r²SCAN on HSE06 geometries run on beta-gallia, zinc–chlorine complex (Zn_Ga–Cl_O), charge state +1, S = 1/2, at the Ga site coordinated by 4 O (mean bond length 1.84 Å) and the O site coordinated by 3 Ga (mean bond length 1.91 Å), approximately C1 symmetry finished: net spin on all the Cl atoms = 0.00 electrons, net spin on all the Ga atoms = -0.02 electrons, net spin on all the O atoms = 1.02 electrons, net spin on all the Zn atoms = 0.00 electrons
HSE06 run on m-zirconium oxide, yttrium–chlorine complex (Y_Zr–Cl_O), -1 charge state, spin-1/2, at the O site with 3 Zr neighbors at an average distance of 2.09 Å, near-C1 symmetry finished: net spin on all the Cl atoms = 0.01 electrons, net spin on all the O atoms = 0.28 electrons, net spin on all the Y atoms = 0.00 electrons, net spin on all the Zr atoms = 0.70 electrons